trigonal Al1 Cu2 Li2 Sc1 [No. 156], nonmagnetic calculation by PBE → volume 15.5 Å^3/atom
tetragonal PZT 50/50 (Pb2ZrTiO6) [No. 99] by HSE06 → calculated band gap E_g 3.49 eV
tetragonal Ba2 Br4 Cl1 Cs1 [No. 140] by r2SCAN+rVV10 → formation energy from the elements -2.49 eV atom⁻¹
tetragonal C1 Co1 Lu1 [No. 131] by r2SCAN → density ρ 9.55 g cm⁻³, signed distance to the hull of all other phases (positive above) -36 meV/atom, DOS at E_F 0.34 per eV per atom